Calculated properties

am-InGaZnO4, O atom (bonded to 2 In and 1 Ga at 1.85 to 2.24 Å), defect-free, melt-quenched sample 2 / r2SCAN with semicore states (remark: such values missed their lab check; a learned potential made the glass) / quadrupole coupling C_Q of ¹⁷O: 5.29 MHz